Task: estimate the HSE06 result for BaAlF5 (P21/c).
Answer: computed band gap 9.67 eV

Q: What does r2SCAN give for Ac5Nb2O12 (No. 12)?
A: The mean Bader charge (Ac) is 2.28 e, the mean Bader charge (Nb) is 2.62 e and the mean Bader charge (O) is -1.39 e.

Task: estimate the r2SCAN+rVV10 result for C13H15NO4 (No. 2).
Answer: computed least direct gap 3.07 eV

Q: What does r2SCAN give for Al9RhSr (No. 194)?
A: The absorption of a small sphere in water (400 to 700 nm) is 9.5 μm²/μm³ and the absorption of a small sphere in water (700 to 1350 nm) is 3.3 μm²/μm³.